Simulation summary

When the second transition state in the aqueous cleavage of the Si-O bond of Si(OH)3-OGa(OH)2(H2O) (a cluster model of a silicate of Ga) by F⁻ (3 further explicit waters, etchant at 1 mol/L, associative path; at this point: Si-O breaks) is calculated with ωB97M-V/SMD//B3LYP-D4, the bond order (Wiberg) of the Si–O linkage to the departing fragment is 0.22, the IAO partial charge of the central Si is 1.94 e and the IAO atomic charge on the departing O atom is -0.87 e.
We ran ωB97M-V/SMD//B3LYP-D4 on the fourth transition state in the aqueous cleavage of the Si-O bond of SiF3-OH by water (3 further explicit waters, in pure water, associative path; at this point: Si-O breaks) and found that its bond order (Wiberg) of the Si–O linkage to the departing fragment is 0.13, its IAO partial charge of the central Si is 2.09 e and its IAO atomic charge on the departing O atom is -0.73 e.
When the third transition state in the aqueous cleavage of the Si-O bond of Si(OH)2-O in the ring Si(OH)2O(Si(OH)2O)2 (a cluster model of strained SiO2) by acid hydrolysis with H3O⁺ (3 further explicit waters, etchant at 1 mol/L, associative path; at this point: Si-O breaks and H transfer) is calculated with ωB97M-V/SMD//B3LYP-D4, the bond order (Wiberg) of the Si–O linkage to the departing fragment is 0.21, the IAO partial charge of the central Si is 1.93 e and the IAO atomic charge on the departing O atom is -0.86 e.
When the intermediate in the aqueous cleavage of the Si-O bond of Si(OH)-O at a corner of the prism Si6O9, on the edge between its two triangles, whose other corners bear H (a cluster model of SiO2) by F⁻ (3 further explicit waters, etchant at 1 mol/L, associative path; at this point: adduct) is calculated with ωB97M-V/SMD//B3LYP-D4, the bond order (Wiberg) of the Si–O linkage to the departing fragment is 0.63, the IAO partial charge of the central Si is 1.90 e, the IAO atomic charge on the departing O atom is -1.01 e and the Wiberg bond order of the new Si–F bond is 0.46.